Q: What does BEEF-vdW give for a neutral Ba vacancy in Ba2Pd4ZnIn3 (C222) (30-atom cell, from the pure elements) (remark: doubtful: it includes the strain energy of another functional's geometry)?
A: The energy of formation is 2.3 eV.

Q: What does HSE06 give for neutral Se_Hg (site 1 of 2) in trigonal CdHgZnSe3 (P3m1) (36-atom cell, chemical potentials of the pure elements) (remark: doubtful: it includes the strain energy of another functional's geometry)?
A: The energy of formation is 2.1 eV.

Q: What does HSE06 give for neutral V_P (site 2 of 3) in tetragonal La2Rh3ZnP4 (P-4m2) (30-atom cell, chemical potentials of the pure elements) (remark: doubtful: it includes the strain energy of another functional's geometry)?
A: The energy of formation is 2.0 eV.

Q: What does PET-OMat-S (machine-learned potential) give for a neutral Rb vacancy in RbAlSbH (R3m) (32-atom cell, from the pure elements)?
A: The energy of formation is 1.7 eV.